{"formula": "Ni2Al3", "sg": "P-3m1", "case": "randomly placed Ni vacancies, 3.0 per 100 lattice sites, or 8% of the Ni sites", "xc": "PBEsol", "minimum Ni–Ni nearest-neighbor distance [angstrom]": 2.65, "minimum Ni–Al nearest-neighbor distance [angstrom]": 2.38, "minimum Al–Al nearest-neighbor distance [angstrom]": 2.69}